Simulation summary

PET-OMAD-S (machine-learned potential) run on Li2TaVO6 (space group R-3) finished: volume = 9.8 Å³ per atom